Calculated properties

Task: estimate the MACE-MPA-0 (machine-learned potential) result for Ni₄SiGe₃ (Pm) (biaxial ε_∥ = +1%, (001) plane).
Answer: energy relative to the unstrained cell 1.575 meV/atom and mean in-plane stress, positive in tension 1.885 GPa

Q: What does PBE give for Ag₂LiCl₂Br (P3m1) (+3% equibiaxial strain in (0001), other strain components zero)?
A: The energy relative to the unstrained cell is 8.288 meV/atom and the mean in-plane stress, positive in tension is 1.847 GPa.

Task: estimate the PBEsol result for silver(I) selenide (P2₁2₁2₁) (biaxial ε_∥ = -0.75%, (001) plane).
Answer: energy relative to the unstrained cell 0.403 meV/atom and mean in-plane stress, positive in tension -0.426 GPa

Task: estimate the GFN1-xTB (tight binding) result for zinc-blende boron phosphide (-1.5% uniaxial deformation along [111]).
Answer: energy relative to the unstrained cell 3.077 meV/atom and uniaxial stress, positive in tension -5.539 GPa

Task: estimate the PBEsol result for marcasite-type osmium diphosphide (+1% uniaxial deformation along [100]).
Answer: energy relative to the unstrained cell 1.572 meV/atom and uniaxial stress, positive in tension 3.497 GPa

Task: estimate the Stillinger-Weber (force field) result for zinc-blende ZnS (biaxial ε_∥ = -1.2%, (001) plane).
Answer: energy relative to the unstrained cell 1.702 meV/atom and mean in-plane stress, positive in tension -1.217 GPa

Task: estimate the RPBE result for inverse perovskite Ba3PbO (Pm-3m) (-2.4% biaxial strain in the (001) plane, other dimensions held).
Answer: energy relative to the unstrained cell 10.47 meV/atom and mean in-plane stress, positive in tension -2.115 GPa

Task: estimate the PBEsol result for CdZn₃O₄ (Cm) (biaxial ε_∥ = +2.4%, (001) plane).
Answer: energy relative to the unstrained cell 5.493 meV/atom and mean in-plane stress, positive in tension 3.212 GPa

Q: What does PBEsol give for Ge3Si (P3m1) (+1.2% uniaxial strain along [1-100])?
A: The energy relative to the unstrained cell is 1.102 meV/atom and the uniaxial stress, positive in tension is 1.504 GPa.

Task: estimate the MEAM (force field) result for Co₂Pd (P3̄m1) (biaxial ε_∥ = -2%, (0001) plane).
Answer: energy relative to the unstrained cell 11.81 meV/atom and mean in-plane stress, positive in tension -7.998 GPa

Q: What does LDA give for Ge₄OS₃ (Pm) (-2.4% uniaxial deformation along [010])?
A: The energy relative to the unstrained cell is 2.984 meV/atom and the uniaxial stress, positive in tension is -2.212 GPa.

Q: What does PBE give for rutile-type silicon dioxide (+2.4% [001]/[100] shear strain)?
A: The energy relative to the unstrained cell is 3.315 meV/atom and the shear stress is 5.490 GPa.